DFT results

Crystal & Symmetry & Theory & Electronic DOS at the Fermi energy [per eV per atom] \\
\hline
monoclinic Lu3Be2Si4 & No. 12 & r2SCAN & 0.23 \\
monoclinic CuAg2Zn4 & No. 12 & r2SCAN & 0.26 \\
tetragonal Cr2FeNi9 & No. 123 & r2SCAN & 0.96 \\
orthorhombic LiSmGe2 & No. 62 & r2SCAN & 0.31 \\
trigonal ordered Ba0.5Sr0.5AuAs & No. 164 & r²SCAN+rVV10 & 0.033 \\
orthorhombic HfTi2AlN & No. 63 & r2SCAN & 0.45 \\
monoclinic Ag2Au6Sn & No. 12 & r2SCAN & 0.28 \\
LaSc2Ga3 & P4/mmm & r2SCAN & 0.44 \\
tetragonal CuAgZn2 & No. 123 & r2SCAN & 0.22 \\
tetragonal Pd5GeSb & No. 123 & r2SCAN & 0.38 \\
Sr2Ag4SnBi3 & P-4m2 & r²SCAN+rVV10 & 0.28 \\
orthorhombic Mg3MnN4 & No. 31 & r2SCAN & 0.35 \\